Simulation summary

Mg2Zn2TeSe3 (Fmm2)
functional: r2SCAN+D3(BJ)
computed widest gap near the Fermi level: 2.096 eV
computed gap between filled and empty levels: 2.096 eV

GeSi2N4 (P2_1/m), neutral vacancy on the silicon sublattice (site 1 of 2), 28-atom supercell
functional: HSE03
computed widest gap near the Fermi level: 2.490 eV
computed gap between filled and empty levels: 0.000 eV
net spin moment of the cell: 4 μB
largest spin moment on one atom: 0.796 μB